Simulation summary

At the HSE06 on r2SCAN geometries level, a Zn atom (bonded to 4 O at 1.95 to 2.01 Å) in a-InGaZnO$_{4}$ (low density, 5.53 g/cc) (defect-free, quenched sample 6) (remark: such values missed their lab check; a learned potential made the glass) shows a ⁶⁷Zn quadrupole coupling C_Q (eQV_zz/h) of 14.6 MHz. According to DFT (r2SCAN), a Zn atom (bonded to 5 O; 3.60 Å from the defect) at interstitial H (charge +1; as a hydroxyl; nearest metals Zn at 2.3 Å, Zn at 2.5 Å, Ga at 2.5 Å, In at 2.9 Å and Ga at 3.0 Å) in amorphous In-Ga-Zn-O (In:Ga:Zn = 1:1:2) (remark: such values missed their lab check; a learned potential made the glass) has a ⁶⁷Zn quadrupole coupling C_Q (eQV_zz/h) of -24.2 MHz and an asymmetry parameter of the nuclear quadrupole interaction of 0.70. According to LAK on r2SCAN geometries, a Zn atom (bonded to 4 O; 2.58 Å from the defect) at interstitial H (charge +1; as a hydroxyl; nearest metals Ga at 2.4 Å, Zn at 2.6 Å, Zn at 2.7 Å, Zn at 2.8 Å and Ga at 3.2 Å) in amorphous In-Ga-Zn-O (In:Ga:Zn = 1:3:6) (remark: such values missed their lab check; a learned potential made the glass) has a ⁶⁷Zn quadrupole coupling C_Q (eQV_zz/h) of 19.3 MHz. At the DFT (r2SCAN) level, a Zn atom (bonded to 4 O; 3.96 Å from the defect) at an O vacancy (charge +2; the missing O was bonded to 4 In; nearest metals In at 2.1 Å, In at 2.2 Å, In at 2.6 Å, In at 2.9 Å and In at 3.5 Å) in amorphous In-Ga-Zn-O (In:Ga:Zn = 2:1:1) (remark: such values missed their lab check; a learned potential made the glass; the sign means little, as η is near 1) shows a ⁶⁷Zn quadrupole coupling C_Q (eQV_zz/h) of -16.1 MHz and an asymmetry parameter of the nuclear quadrupole interaction of 0.92. According to LAK on r2SCAN geometries, a Zn atom (with a share of the trapped electrons; neighbours O at 2.03, 2.03 and 2.04 Å; nearest metal Zn at 2.67 Å; 1.66 Å from the defect) at an O vacancy holding one H (charge -1; as H on metal; the missing O was bonded to 1 Ga and 2 Zn; nearest metals Zn at 1.6 Å, Zn at 1.7 Å, Zn at 2.1 Å, Zn at 2.2 Å and Zn at 3.3 Å) in amorphous In-Ga-Zn-O (In:Ga:Zn = 1:1:4) (remark: such values missed their lab check; a learned potential made the glass; it may ionize in a larger cell; metals trap two of the electrons, and in HSE06 such forms are almost never as stable as charge +1; includes a lasting rearrangement of the glass) has a ⁶⁷Zn quadrupole coupling C_Q (eQV_zz/h) of 19.5 MHz and an asymmetry parameter of the nuclear quadrupole interaction of 0.12. At the HSE06 on r2SCAN geometries level, a Zn atom (bonded to 4 O at 1.95 to 2.03 Å) in amorphous In-Ga-Zn-O (In:Ga:Zn = 5:1:3) (defect-free, quenched sample 1) (remark: such values missed their lab check; a learned potential made the glass; the sign means little, as η is near 1) shows a ⁶⁷Zn quadrupole coupling C_Q (eQV_zz/h) of -14.3 MHz. According to HSE06 on r2SCAN geometries, a Zn atom (bonded to 4 O; 2.37 Å from the defect) at an O vacancy (charge 0; the missing O was bonded to 1 In and 3 Zn; nearest metals In at 1.5 Å, Zn at 1.5 Å, Zn at 2.4 Å, Zn at 2.9 Å and In at 3.5 Å) in amorphous In-Ga-Zn-O (In:Ga:Zn = 5:1:6) (remark: such values missed their lab check; a learned potential made the glass; it may ionize in a larger cell) has a ⁶⁷Zn quadrupole coupling C_Q (eQV_zz/h) of 29.1 MHz. According to LAK on r2SCAN geometries, a Zn atom (neighbours O at 1.91, 1.94 and 2.03 Å; H at 1.64 Å; nearest metal Zn at 2.99 Å; 1.64 Å from the defect) at an O vacancy holding one H (charge -1; as H on metal; the missing O was bonded to 2 Ga and 2 Zn; nearest metals Ga at 1.3 Å, Zn at 1.8 Å, Zn at 2.1 Å, Zn at 3.2 Å and Zn at 3.4 Å) in amorphous GaZnO_x (Ga/Zn = 1/1) (remark: such values missed their lab check; a learned potential made the glass; metals trap two of the electrons, and in HSE06 such forms are almost never as stable as charge +1) has a ⁶⁷Zn quadrupole coupling C_Q (eQV_zz/h) of 16.7 MHz and an asymmetry parameter of the nuclear quadrupole interaction of 0.81.